Within N12-SX, orthorhombic Cu2BiSbS2F4 (Amm2) (remark: doubtful: it includes the strain energy of another functional's geometry) is found to have an enthalpy of mixing ΔH_mix from the Cmcm end members CuBiSF2 and CuSbSF2 of 5.698 meV atom⁻¹.